First-principles data

At the r²SCAN level, the MoRh$_{3}$/ZnTe(001) interface shows an interface energy of 1.29 J/m².
According to r²SCAN, ZrPd3 on 6H-SiC(0001) has an interface energy of 1.52 J/m².
According to r²SCAN, the YSi/AlAs(110) interface has an interface energy of -0.39 J/m².
At the r²SCAN level, the PdGe/diamond(111) interface shows an interface energy of 3.81 J/m².
According to r²SCAN, the MoSi$_{2}$/Si(100) interface, with Pd segregation has an interface energy of 1.44 J/m².
At the r²SCAN level, the Pd$_{5}$In$_{3}$/AlGaN$_{2}$(000-1) interface shows an interface energy of 2.12 J/m².
According to r²SCAN, the Ta$_{2}$Co/3C-SiC(100) interface has an interface energy of 1.92 J/m².
At the r²SCAN level, Mo2B on ZnTe(001) shows an interface energy of 1.70 J/m².
According to r²SCAN, the LaNi$_{3}$/AlGaN$_{2}$(000-1) interface has an interface energy of 0.65 J/m².
At the r²SCAN level, the YB$_{12}$/3C-SiC(110) interface shows an interface energy of 2.19 J/m².
According to r²SCAN, the Pt$_{3}$Zn/ZnO(0001) interface has an interface energy of 1.29 J/m².
According to r²SCAN, the CuGa$_{2}$/AlGaN$_{2}$(000-1) interface has an interface energy of 1.05 J/m².
According to r²SCAN, Ti on GaSb(110) has an interface energy of -0.28 J/m².
According to r²SCAN, the Ta$_{2}$B/Ga$_{2}$AsSb(001) interface has an interface energy of 1.31 J/m².
At the r²SCAN level, the TiCu$_{2}$Al/α-Ga$_{2}$O$_{3}$(0001) interface shows an interface energy of -1.83 J/m².
According to r²SCAN, VPd2 on β-Ga2O3(-201) has an interface energy of 1.08 J/m².